{"formula": "polar Pca2₁ ZrO2 with cation-site fractions of 3.12% Zn and 3.12% Mo", "case": "stress-free, one quasi-random Zr30ZnMoO64 cell", "xc": "DFT-PBEsol", "remark": "not checked against measurements", "mean electronic dielectric constant": 5.66}
{"formula": "ZrO2 with the monoclinic P21/c structure, Tm acceptors on 12.5% of the cation sublattice, O-site vacancies (3.12%) providing charge compensation", "case": "stress-free, one quasi-random Zr28Tm4O62 cell", "xc": "DFT-PBEsol", "remark": "not checked against measurements", "mean electronic dielectric constant": 5.08}